Calculated properties

When FeZn3 in P6_3/mmc is calculated with r2SCAN meta-GGA, the permittivity at 633 nm (ε1) is 0.45 and the permittivity at 633 nm (ε2) is 23.